Computed values

Mn-Ru-Pt-Ni compound Mn2Ru2PtNi3 (No. 12), lattice fixed to that of Mn2Fe2PtNi3 / DFT-PBEsol / net magnetization: 0.00 μB/atom
C2CuN2Se2 (No. 12), at 2 gigapascals / DFT (LDA) (remark: doubtful) / net magnetization: 0.00 μB/atom
Cr-Fe-Ir compound CrFeIr2 (No. 47) / TM (remark: doubtful) / net magnetization: 0.50 μB/atom
Mn-Fe-Co compound Mn3Fe2Co2 (No. 69), at 6 gigapascals / DFT-PBEsol / net magnetization: 1.43 μB/atom
scandium chromium nitride Sc3CrN4 (No. 13) / DFT-r2SCAN (remark: not the ground state) / net magnetization: 0.37 μB/atom
VTaCoSi2 (I-4m2), on the lattice of ZrTaCoSi2 / DFT-r2SCAN / net magnetization: 0.85 μB/atom
Mn-Sn compound Mn3Sn (No. 194) / DFT-HSE06 / net magnetization: 2.64 μB/atom
Cr-Pt-Au compound Cr3PtAu4 (No. 10), uniaxially strained by +1.2% along [100] / DFT-r2SCAN / net magnetization: 0.00 μB/atom
yttrium rhodium oxide Y5Rh2O12 (No. 12), at 16 gigapascals / DFT-PBEsol (remark: doubtful: the smearing may have much effect on the result) / net magnetization: 0.11 μB/atom
V3GaC (Pm-3m) / DFT-HSE06 / net magnetization: 1.05 μB/atom
calcium manganese phosphide CaMn2P2 (No. 139), opposite spins on successive (110) layers / SOGGA11 / net magnetization: 0.00 μB/atom
triiron aluminide (Fe3Al) (No. 139) / DFT-PBEsol / net magnetization: 1.44 μB/atom [experimental value: Fe3Al (Fm-3m): saturation moment per atom = 1.3 μB]